DFT results

## Ba₂Pd₃O₅ (Cmmm, no. 65), at 15 GPa
r²SCAN results
distance from O to its farthest first-shell neighbor: 2.018 Å
relative volume variation: -12.44 %

## lutetium scandate (R3c, no. 161)
MACE-MPA-0 (machine-learned potential) results
ΔEf: -3.8 eV per atom

## Mg₅HgS₄Se₂ (P3m1, no. 156)
GGA-PBEsol results
mean atomic volume: 24 Å^3/atom

## IrMoO₅ (Amm2, no. 38), at 4 GPa
r²SCAN results
mean atomic volume: 13 Å^3/atom

## La₂Ti₂SiO₉ (C2/m, no. 12)
r²SCAN results
remark: doubtful
me*: 2.34 mₑ

## Mo₈Cr (I4/mmm, no. 139), -2% biaxial strain in the (001) plane
r2SCAN+rVV10 results
density of electronic states g(E) within roughly 0.2 eV on either side of the Fermi level: 0.577 states/eV per atom
energy relative to the unstrained structure: 22.97 meV per atom
mean biaxial stress (tension positive): -12.43 GPa

## Fe₉Ge (C2/m, no. 12), spins ferromagnetic
BEEF-vdW results
density of electronic states g(E) within roughly 0.2 eV on either side of the Fermi level: 0.769 states/eV per atom
spin polarization around the Fermi energy: -10.40 %
largest atomic spin magnetic moment: 2.389 μ_B

## ZnPb₂S₂Se (C2, no. 5)
vdW-DF2 results
mean atomic volume: 29 Å^3/atom

## Na₂LiRhH₆ (P3̄m1, no. 164)
HSE results
mean atomic volume: 12 Å^3/atom

## Hf₂CAs (P6₃/mmc, no. 194), -2% biaxial strain in the (0001) plane
HSE results
density of electronic states g(E) within roughly 0.2 eV on either side of the Fermi level: 0.420 states/eV per atom
energy relative to the unstrained structure: 13.03 meV per atom
mean biaxial stress (tension positive): -6.158 GPa

## Co₃PtAl₂ (Cm, no. 8)
PBEsol+DMFT results
largest paramagnetic-state d-shell local moment at long times: 0.537 μ_B
instantaneous d-shell moment (maximum over sites): 1.514 μ_B
effective mass enhancement: 1.700

## TiNb₂Mo (Immm, no. 71)
WC results
density of electronic states g(E) within roughly 0.2 eV on either side of the Fermi level: 1.230 states/eV per atom
average electron speed at the Fermi level: 3.732 10⁵ m/s

## ordered Sc₀.₂₅In₀.₂₅Ga₀.₅N (P4/mmm, no. 123)
PET-MAD-S 1.6 (machine-learned potential) results
mean atomic volume: 11 Å^3/atom

## ordered Hg₀.₇₅Mg₀.₂₅S₀.₂₅Te₀.₇₅ (R3m, no. 160)
GGA-PBEsol results
mean atomic volume: 32 Å^3/atom

## TiNi₅Cu₁₀ (Cmmm, no. 65)
EAM (force field) results
lowest Γ-point phonon frequency excluding acoustic modes (imaginary reported as negative): 103.1 1/cm

## CoGaAl₂ (Cmcm, no. 63), -3% biaxial strain in the (010) plane
PBEsol+DMFT results
theoretical energy band gap: 0.0 eV

## NiCo₂Ir₂ZnGa₂ (P4mm, no. 99)
HISS results
remark: doubtful
mean atomic volume: 13 Å^3/atom

## C₁₀F₈N₂ (P2₁/c, no. 14)
MS-PBEl results
remark: doubtful
orientationally averaged effective hole mass (harmonic average): 2.900 mₑ

## Nb₄Pd₃ (P6/mmm, no. 191)
PET-MAD-S 1.6 (machine-learned potential) results
mean atomic volume: 17 Å^3/atom

## CB₄Cl₆O (R3m, no. 160), +3% shear strain between [0001] and [11-20]
r2SCAN+D3(BJ) results
remark: doubtful: the result may have an error that comes from the set-up or the analysis
me*: 2.30 mₑ

## TaPd (R3̄m, no. 166)
EAM (force field) results
total-energy difference E − E_P4/nmm: 104.2 meV per atom

## silver orthophosphate (P4̄3n, no. 218), +2.25% biaxial strain in the (001) plane
MACE-MPA-0+D3(BJ) (machine-learned potential) results
energy relative to the unstrained structure: 3.694 meV per atom
mean biaxial stress (tension positive): 1.912 GPa

## SnPtS4 (Imma), on the lattice of SnPtSe4
SCAN results
me*: 0.55 mₑ

## Y₃ScO₆ (R3̄, no. 148), +0.75% biaxial strain in the (10-10) plane
HSE results
cell length c: 11.04 Å
calculated density: 4.779 g/cm^3
⟨dNN⟩: 2.157 Å
shortest bond length from O to its first coordination sphere: 2.108 Å
distance from O to its farthest first-shell neighbor: 2.350 Å
strain perpendicular to the (101̄0) plane: -0.580 %